{"formula": "ordered PdGe0.5Si0.5(1 0 0) slab", "sg": "Pmn2_1, no. 31", "case": "film thickness 5.2 Å", "xc": "r2SCAN meta-GGA", "theoretical band gap [eV]": 0.00}
{"formula": "zirconium ruthenium vanadium silicide (Zr3Ru3V2Si)", "sg": "P-6, no. 174", "xc": "vdW-DF-C09", "density of states N(E) averaged over approximately EF ± 0.4 eV [states/eV per atom]": 0.940}
{"formula": "TiSiN2O(0 1 0) slab", "sg": "Cc, no. 9", "case": "film thickness 8.7 Å", "xc": "GGA-PBEsol", "theoretical band gap [eV]": 1.76}
{"formula": "hcp gold(0001) slab", "sg": "P6_3/mmc, no. 194", "case": "film thickness 21.9 Å", "xc": "GGA-PBEsol", "γ_surf [J m-2]": 0.96, "expt.": "Au (fcc, Fm-3m): mean surface energy = 1.4 J/m²"}
{"formula": "zirconium indium nitride (ZrInN2)", "sg": "P4/mmm, no. 123", "xc": "GGA-PBE", "density ρ [g/cm³]": 7.547, "mean nearest-neighbor separation [Å]": 2.325, "average distance from In to its 6 nearest neighbors [Å]": 2.344, "average distance from Zr to its 6 nearest neighbors [Å]": 2.344}
{"formula": "BaWO4", "sg": "I41/amd", "case": "(110) surface, 5.7 Å film", "xc": "HSE06@PBE", "theoretical band gap [eV]": 6.19}
{"formula": "Al3NPAs", "sg": "Imm2", "case": "Sn substituting for Al (site 1 of 3), 1 in 15", "xc": "PET-OMat-S (machine-learned potential)", "substitutional energy [eV]": 1.47}
{"formula": "ordered Cd0.5Zn0.5S", "case": "(11-20)-oriented slab, around 8 Å in thickness, indices relative to the ordered structure's axes, outermost S exchanged for Se", "xc": "HSE06@PBE", "CBM depth below vacuum [eV]": 3.60}